{"formula": "Y₃BiTe₂", "sg": "C2/m", "xc": "r2SCAN+SOC", "mean atomic volume [Å3/atom]": 30.0}
{"formula": "GaSb", "sg": "I4̄m2", "case": "(100) surface, 8.2 Å thick film", "xc": "HSEsol", "electron work function [eV]": 4.55, "lab value": "GaSb (F-43m): work function 4 eV (single crystal, (100) face, p-type)"}
{"formula": "YRhPO", "sg": "P4/nmm", "case": "(101) surface, 10.5 Å thick film", "xc": "r²SCAN", "mean NN distance [Å]": 2.225, "z_max − z_min of the slab's atomic positions [Å]": 10.17, "minimum nearest-neighbour distance [Å]": 2.171}
{"formula": "C14 TiZn2", "sg": "P63/mmc", "xc": "PET-OMat-S (machine-learned potential)", "E_f [eV/atom]": -0.20}
{"formula": "WMo₃Se₈", "sg": "P6̄m2", "case": "P_Se (site 3 of 4), doped with 12.5% phosphorus", "xc": "DD-r2SCANH", "remark": "doubtful", "M_tot per cell [μB]": 0.439, "maximum atom-resolved spin moment [μB]": 0.226}
{"formula": "inverse Heusler Mn2CoGa", "sg": "F-43m", "case": "(110) surface, 4.0 Å film", "xc": "HSE", "remark": "doubtful: it includes the strain energy of another functional's geometry", "specific surface energy [J/m²]": 0.68}
{"formula": "AgGa6Sn", "sg": "P4/mmm", "case": "Au substituting for Ag, 1 in 4", "xc": "r2SCAN+SOC", "energy of substitution [eV]": -0.30}
{"formula": "TiNbWAl", "sg": "F-43m", "case": "(110) surface, 4.5 Å film", "xc": "r²SCAN", "mean NN distance [Å]": 2.647, "z_max − z_min of the slab's atomic positions [Å]": 2.537, "minimum nearest-neighbour distance [Å]": 2.615}
{"formula": "TaSnPtS₆", "sg": "Cm", "case": "nanosheet, 1-layer-thick film", "xc": "optB86b-vdW", "remark": "doubtful", "electron work function [eV]": 5.39}
{"formula": "CdZn₃O₄", "sg": "Pmm2", "case": "Ni_Zn (site 2 of 2), 1 out of 12", "xc": "PBEsol+U", "M_tot per cell [μB]": 2.028, "maximum atom-resolved spin moment [μB]": 1.716}
{"formula": "rhombohedral BaTiO₃", "case": "Cu_Ti, 1 out of 9", "xc": "PET-OMat-S (machine-learned potential)", "energy of substitution [eV]": 9.49}
{"formula": "NbRhPtCu", "sg": "I4̄m2", "case": "(100) surface, 3.9 Å thick film", "xc": "r2SCAN+D3(BJ)+SOC", "density of states N(E) averaged over approximately E_F ± 0.2 eV [states/eV per atom]": 0.477}